| Crystal | Space group | Method | Formation energy [eV per atom] |
|---|---|---|---|
| Y2Ir5B4 | Fmmm | r²SCAN | -0.8 |
| Mg3Ru3Ga2B | P-62m | r²SCAN | -0.3 |
| Ca2Ir4InSn3 | P-4m2 | r²SCAN | -0.5 |
| ScPd5S | P4/mmm | r²SCAN | -0.6 |
| Ru2NbIn | P4/mmm | r²SCAN | -0.3 |
| Cu2CdB2O6 | P2_1/c | r²SCAN | -1.7 |
| Li4CoFeO6 | P1 | r2SCAN+U | -1.8 |
| C11H11BrN2O2S | P-1 | r2SCAN+rVV10 | -0.1 |
| UNiP2 | I4/mmm | r²SCAN | -0.9 |
| ordered Ba0.5Sr1.5Pb | Pmc2_1 | r²SCAN | -0.7 |
| La8Ir3PdTe4 | R-3m | r2SCAN+rVV10 | -1.3 |
| triamminetrichlororhodium(III) | P2_1/m | r2SCAN+rVV10 | -0.7 |
| Tb5Si3C | P6_3/mcm | r²SCAN | -0.7 |
| CdBO2(OH) | P2_1/c | r²SCAN | -1.8 |
| Ti5Sn3Si | P6_3/mcm | r²SCAN | -0.5 |
| C11H12N2O | P2_1 | r2SCAN+rVV10 | -0.1 |
| Mn3Ni3As2P | P-62m | r²SCAN | -0.5 |
| Sc2CuAl8 | P4/mmm | r²SCAN | -0.4 |
| Na3PaI6Br2 | C2/m | r2SCAN+rVV10 | -1.3 |
| K2SrNpCl8 | P2/m | r2SCAN+rVV10 | -2.4 |
| Cs4KHg3F12 | Im-3m | r²SCAN | -2.3 |
| SrHfAs2 | R3m | r2SCAN+rVV10 | -1.3 |
| scandium phosphate | P6_422 | r²SCAN | -3.0 |
| La2CdCoO6 | R-3 | r2SCAN+U | -2.5 |
| Sr2Rh3AuBi4 | P-4m2 | r2SCAN+rVV10 | -0.4 |
| Rb4CaNp3O12 | Im-3m | r²SCAN | -2.9 |
| RbLi7Si2O8 | C2/m | r²SCAN | -2.5 |
| SrPdCu4 | F-43m | r²SCAN | -0.1 |
| PbHgCdF6 | P-31c | r²SCAN | -2.2 |
| HfCoB4 | Cmmm | r²SCAN | -0.6 |
| LaPd5Ga2 | Immm | r²SCAN | -0.7 |
| Ni14AlAs | P4/mmm | r²SCAN | -0.1 |